Calculated properties

* a-AlF₃, reaction AlH* + F* + H2(g) → AlH2* + HF(g) at a top Al atom (originally bonded to 5 F), 1.39 nm² cell: HSE06-D3(BJ)//r2SCAN+rVV10 (remark: not checked against measurements; a state may be metastable; one site of one small amorphous model) ΔE_uptake of the ligand 2.02 eV
* Ge(OH)₃-NH₂ + H₃O⁺ acid hydrolysis reaction (aq, Ge–N cleavage, cluster model of oxidized Ge nitride surface), 3 further explicit waters, etchant at 1 mol/L, associative path: ωB97M-V/SMD//B3LYP-D4 (remark: this method missed its lab check) relative electronic energy of the pre-reactive complex (separated reactants set to zero) -85.3 kJ mol⁻¹, electronic energy of TS1 (Ge–O bond formation) relative to the isolated reactants -79.5 kJ mol⁻¹, relative electronic energy of the first intermediate (adduct, separated reactants = 0) -105.5 kJ mol⁻¹, electronic energy of the second transition state (hydrogen transfer) with respect to the isolated reactants -88.1 kJ mol⁻¹, ΔE_el(separated reactants → adduct IM2) -90.4 kJ mol⁻¹, electronic energy change from the separated reactants to transition state 3 (Ge-N bond dissociation) -50.4 kJ mol⁻¹
* monoclinic hafnium oxide, tungsten in an interstitial position, in the lowest form on its migration path: DFT (PBEsol) (remark: a rival form or path lies close; not checked against measurements) relaxation volume in charge state +2 with the Fermi level at the valence band maximum 13.2 Å³, Ω_rel for q = +2 with E_F at the conduction-band minimum 16.2 Å³
* InGaZnO₄ (amorphous, low density, 5.53 g/cm³), In atom (bonded to 6 O at 2.09 to 2.29 Å), defect-free, quenched sample 3: DFT (r2SCAN) (remark: such values missed their lab check, which had only other elements; a learned potential made the glass) C_Q(¹¹⁵In) -231 MHz, asymmetry η_Q of the quadrupole coupling tensor 0.88
* adsorbate-free β-Ga₂O₃(010), surface Ga atom (bonded to 3 O; 0.4 Å below the surface's top heavy atom; one of 4 alike): PBEsol ΔSCF on r2SCAN+rVV10 geometries (remark: its lab check passed, but had no case like this; the surface is metastable, as it has a lower form; its calibration, in a metal, may not carry over) vacuum-referenced Ga 2p3/2 core-level binding energy calibrated against one experimental peak 1123.39 eV
* reaction Mo(cyclo[C(CHCH3)CHCHCHCHCH])(PhEt)* → Mo(PhEt)* + cyclo[C(CHCH3)CHCHCHCHCH]* on Mo(321), PhEt: ethylbenzene: RPBE//rev-vdW-DF2 (remark: close to its periodic image, so may depend on the cell's size; only an estimate, as no saddle converged) E_TS − E_IS, with the adsorbed reactant as initial state 1.77 eV
* methylated a-SiO₂ (SiOCH model) with 2.8 Si-CH₃ and 1.4 OH per nm², bis(cyclopentadienyl)dimethylhafnium adsorbed, 1.45 nm² cell: transition-state theory on HSE06-D3(BJ)//r2SCAN+rVV10 (remark: not checked against measurements; one patch of a glass that a learned potential made; the slab may have a lower form) activation energy of non-dissociative desorption at 250 °C (Arrhenius) 0.76 eV, common logarithm of k_des in s⁻¹ for the molecularly adsorbed species leaving intact at 150 °C 8.9, common logarithm of k_des in s⁻¹ for the molecularly adsorbed species leaving intact at 250 °C 10.7, common logarithm of k_des in s⁻¹ for the molecularly adsorbed species leaving intact at 350 °C 11.8, common logarithm of k_des in s⁻¹ for the molecularly adsorbed species leaving intact at 450 °C 12.6
* platinum [Fm3̄m], free-standing [111] nanowire (d = 0.58 nm), 12 atoms per repeat, 300 K, current along the wire: DFT (PBEsol) (remark: not checked against measurements; its moments gain little, and may vanish with more k-points) Sharvin conductance 4.67 G₀, area-normalized ballistic conductance 1.36 ×10¹⁵ S/m², ratio of ballistic conductance per cross-sectional area to that of the bulk 0.646, ratio of electrical conductivity to that of the bulk for a common constant relaxation time 0.309, majority-spin fraction of the ballistic conductance 51 %
* thermal ALD of TiAl on Al-terminated γ-TiAl(110) from TiCl4, then AlH3(N(CH3)3), doses: 10 Pa for 2 s then 100 Pa for 10 s, with 5 s purges: a mean-field microkinetic model on rev-vdW-DF2 (worse than guessing on published processes) (remark: this model missed its lab check; some by-products' volatility is assumed; saturation is unsure, as dense layers rebuild the surface; the cycles deposit an excess of the co-reactant's metal, off the film's composition; the amount may depend on the film's assumed reach; the co-reactant alone keeps depositing its own metal) net GPC (Al, 300 °C) 220 atoms/nm², net GPC (Ti, 300 °C) 14 atoms/nm²
* tetragonal Hf₀.₅Zr₀.₅O₂:Te (P42/nmc, Te at 3.12% of cations), stress-free, one quasi-random Zr16Hf15TeO64 cell: DFT (r2SCAN) (remark: not checked against measurements) shortest cell edge in the pseudocubic setting 5.090 Å, b_pc (a_pc ≤ b_pc ≤ c_pc) 5.091 Å, pseudocubic long-axis length 5.231 Å
* SiH₄/NH-terminated TiN(111), NH filling the next N layer, coverage 1.08 per nm², intact: vdW-DF2 (remark: not checked against measurements; an idealized termination) adsorption energy (negative if bound) -0.21 eV
* gas-phase reaction SnMe4 + HF → SnMe3F + CH4: transition-state theory on ωB97M(2)//PBE0-D3(BJ) (remark: not checked against measurements; the barrier from the reactants' complex may be much higher) log10 of the pseudo-first-order rate coefficient (s⁻¹) at 200 °C under 100 Pa of the co-reactant -6.8, log10 of the pseudo-first-order rate coefficient (s⁻¹) at 300 °C under 100 Pa of the co-reactant -5.0, log10 of the pseudo-first-order rate coefficient (s⁻¹) at 400 °C under 100 Pa of the co-reactant -3.7
* gas-phase reaction Fe(dmap)2 → Fe(dmap) + dmap, dmap: 1-dimethylamino-2-propoxo: ωB97M-V//PBE0-D3(BJ) (remark: not checked against measurements; the functionals disagree widely; a ground state's spin is unsure) bond dissociation energy at 298 K (as an enthalpy) 474.1 kJ mol⁻¹, free energy change ΔG for the reaction at 298 K, 1 bar 410 kJ mol⁻¹, free energy change ΔG for the reaction at 500 K, 1 bar 363 kJ mol⁻¹, free energy change ΔG for the reaction at 700 K, 1 bar 318 kJ mol⁻¹
* Si(100)-(2×1), with one H on each dimer atom, etch step (*O)(*Si)(*SiH)SiF + HF(g) → (*O)(*Si)SiF2 + *SiH2 (HF breaking the Si-Si dimer bond; O inserted in one of its back bonds), 1.18 nm² cell: r2SCAN+rVV10 zero-point energy correction to the activation barrier, relative to the adsorbed state -0.11 eV, ZPE(TS) − ZPE(separated reactants) -0.04 eV, zero-point energy correction to the pre-reaction adsorption energy 0.07 eV, ZPE correction to the reaction energy (separated reactants → product) 0.04 eV
* w-GaN:(Zn,O) with Zn substituting 2.08% of cations and O substituting 2.08% of anions, stress-free, one quasi-random Ga47ZnN47O cell, uniform polarization reversal through the layered hexagonal structure: DFT (r2SCAN) (remark: not checked against measurements) polarisation switching barrier 482.0 meV per formula unit, energy of the switched state relative to the initial state, with the dopant sites unchanged 0.0 meV per formula unit
* gallium nitride, defect pair of a scandium substitutional on gallium and the nitrogen vacancy, net spin 0 μB at charge +3 and 1 μB at charge +2, in a metastable form at charge +2: DD-r2SCAN (remark: the pair isn't bound at some charges; one vibration describes it poorly; such barriers missed their lab check, and real ones can be far lower) non-radiative electron-capture barrier by Marcus theory, starting from charge state +3 0.98 eV, classical hole trapping barrier from configuration-coordinate potential energy curves, defect charge +2 before capture 0.08 eV, activation barrier for capture of a hole at charge +2, Marcus model 0.04 eV
* gas-phase reaction e + WOBr₄ → WOBr₃ + Br⁺ + 2e: ωB97M-V//ωB97X-D3(BJ) (remark: not checked against measurements) thermodynamic threshold (T = 0 K) 13.57 eV
* amorphous Al₂O₃ with 7.2×10¹⁴ OH/cm², reaction AlMe3 → AlMe2* + Me* (AlMe3 = trimethylaluminium), 1.11 nm² cell, gas at 10 Pa: transition-state theory on ωB97M-V//r2SCAN+rVV10 (remark: r2SCAN+rVV10 missed its lab check on sticking probabilities; includes a surface proton's move; one patch of a glass that a learned potential made; other bonds change too; the product can fall back, so it assumes a further step that takes 1 s; the slab has a lower form; with estimated vibrations) log10 of net reaction events per site per second at 150 °C, disregarding competing reactions 1.5, log10 of net reaction events per site per second at 250 °C, disregarding competing reactions 1.0, log10 of net reaction events per site per second at 350 °C, disregarding competing reactions 0.3, log10 of net reaction events per site per second at 450 °C, disregarding competing reactions -1.7
* H at the Σ13 (320)[001] STGB in fcc Cu, most stable interstitial site, one solute atom per 0.69 nm²: DFT (r2SCAN) (remark: this method missed its lab check) segregation energy from interstitial solution in bulk copper (negative when the solute is bound) -0.26 eV
* clean C54-TiSi₂(001), surface Ti atom (bonded to 8 Si, and to C of the adsorbate; 0.1 Å above the adsorbate-free surface's top heavy atom) beside intact adsorbed HfCp(NMe2)3, coverage 0.64 per nm²: PBEsol ΔSCF on r2SCAN+rVV10 geometries (remark: its lab check passed, but had no case like this; the thin slab distorts; the surface is metastable, as it has a lower form; partly dissociated, with a bond stretched by over 18%) XPS chemical shift of Ti 2p3/2 from the substrate component 0.56 eV
* isolated W⁰–Bi⁰ atom pair, lowest electronic state found: scalar-relativistic r2SCAN relative energy E_rel of the second-lowest vs. the lowest electronic configuration found at 0.45 Å 0.80 eV, relative energy E_rel of the second-lowest vs. the lowest electronic configuration found at 1.3 Å 0.07 eV, relative energy E_rel of the second-lowest vs. the lowest electronic configuration found at 1.4 Å 0.93 eV, relative energy E_rel of the second-lowest vs. the lowest electronic configuration found at 1.5 Å 0.30 eV, relative energy E_rel of the second-lowest vs. the lowest electronic configuration found at 1.6 Å 0.75 eV, relative energy E_rel of the second-lowest vs. the lowest electronic configuration found at 2 Å 1 eV
* MnP-type platinum silicide, r2SCAN structure, axes b < a < c: LAK (remark: the lattice has imaginary phonons at 295 K in one or more functionals) ρλ along the a axis at constant λ 15.1 ×10⁻¹⁶ Ω m², ρλ along the b axis at constant λ 17.4 ×10⁻¹⁶ Ω m², resistivity–mean free path product for transport along c, constant-λ approximation 18.7 ×10⁻¹⁶ Ω m², ratio λ/⟨σ⟩ of mean free path to direction-averaged conductivity (constant λ) 16.9 ×10⁻¹⁶ Ω m²
* the reaction IrO(chd)* → Ir(chd)* + O* on Ir(111), chd: 1,3-cyclohexadiene: optB88-vdW//rev-vdW-DF2 (remark: the same calculation in rev-vdW-DF2 missed its lab check) E_TS − E_IS, with the adsorbed reactant as initial state 0.31 eV
* single Pt atom on freestanding pristine monolayer 1H-TaS₂: rev-vdW-DF2 (remark: not checked against measurements) penetration barrier through the sheet from the landing site 2.31 eV, ΔE‡ for passage through the sheet from the most stable site 2.44 eV
* gas-phase reaction Hf(CH3O)3Cp + Si(OH)2(OSiH3)2 → Hf(OSi(OH)(OSiH3)2)(CH3O)3 + CpH, second reactant: a molecular model of a geminal silanol; surface modeled: silica: ωB97X-D3(BJ) ΔS of reaction at 1 bar and 298 K -17.5 J/(mol K), ΣZPE(products) − ΣZPE(reactants) -0.8 kJ mol⁻¹
* the gas-phase dissociation InH2Ph⁺ → InHPh + H⁺: ωB97M-V//ωB97X-D3(BJ) (remark: not checked against measurements) energy of dissociation at 0 K 8.00 eV
* isolated N⁰–Ga⁰ atom pair, lowest electronic state found, relative to the separate atoms: scalar-relativistic r2SCAN (remark: not checked against measurements) interaction energy at a separation of 0.125 Å 10348.4 eV, interaction energy at a separation of 0.15 Å 7454.6 eV, interaction energy at a separation of 0.2 Å 4225.3 eV, interaction energy at a separation of 0.25 Å 2638.0 eV, interaction energy at a separation of 0.3 Å 1776.7 eV, interaction energy at a separation of 0.35 Å 1241.5 eV
* reaction 2 RhCp(CO)2(g) + 11 AlH(CH3)2(g) → Rh2Al9(s) + 2 AlCp(g) + 5/2 C2H2(g) + 4 CO(g) + 2 H2(g) + 17 CH4(g): r2SCAN+rVV10//rev-vdW-DF2 (remark: this method missed its lab check, putting depositions too far uphill) ΔE_el for the reaction -9.94 eV, reaction free energy at 200 °C with each gas at 1 bar -15.21 eV, reaction free energy at 300 °C with each gas at 1 bar -16.40 eV, reaction free energy at 400 °C with each gas at 1 bar -17.54 eV
* the gas-phase dissociative ionization e⁻ + MgH(iPr) → MgH⁺ + iPr + 2 e⁻: r2SCAN-D4//ωB97X-D3(BJ) (remark: not checked against measurements) thermodynamic threshold (T = 0 K) 8.91 eV
* wurtzite AlN with 33.3% Zn and 16.7% Ta on the cation sublattice, stress-free, one quasi-random Al24Zn16Ta8N48 cell: r2SCAN+rVV10 mean Born effective charge of aluminum at right angles to the c axis 2.72 e, mean Z*_∥(Al), parallel to c 2.84 e, mean Born effective charge of tantalum at right angles to the c axis 3.98 e, mean Z*_∥(Ta), parallel to c 4.93 e, mean Born effective charge of zinc at right angles to the c axis 1.87 e, mean Z*_∥(Zn), parallel to c 1.99 e
* aqueous half-reaction [CuO(H2O)4]⁺ + H2O + H⁺ + e⁻ ⇌ [Cu(OH)(H2O)5]⁺: PBE0-D3(BJ)/SMD//B3LYP-D4 with 12 explicit outer waters (remark: the method's mean absolute error on like measurements is 0.19 V) standard half-cell reduction potential versus SHE 2.40 V
* In-Ga-Zn oxide (amorphous, 5:1:3 metal atomic ratio), O atom (of a hydroxyl; neighbours Zn at 1.96 Å (which has 4 O), In at 2.20 Å (6 O), In at 2.63 Å (6 O); H at 0.997 Å; 1.0 Å from the defect) at interstitial H (charge +1; as a hydroxyl; nearest metals Zn at 2.4 Å, In at 2.5 Å, In at 2.8 Å, In at 3.0 Å and In at 3.1 Å), 1 eV broadening, energy scale calibrated to ZnO's measured peak: LAK with a full core hole on r2SCAN geometries (remark: not checked against measurements; a learned potential made the glass) absorption cross-section at the only O K-edge peak 1.29 Mb